Simulation summary

compound	system	theory	remark	ΔQ relative to Ti self-diffusion (ΔEm − Eb, vacancy mechanism, Eb > 0 for attraction) [eV]
substitutional Zn on the Ti site in amorphous Ru50Ti50	unweighted average over sites	DFT (r2SCAN)	this method missed its lab check; a learned potential made the glass; only 1 site gave a value; sites were chosen for an easy hop of the host's atom	-0.05